* ordered MoS0.5Se0.5Te in C2/m, #12: rev-vdW-DF2 heat of formation -0.5 eV atom⁻¹
* HgAsP(11-20) surface in R3m, No. 160, 7.0 Å slab: optB88-vdW electron affinity 4.7 eV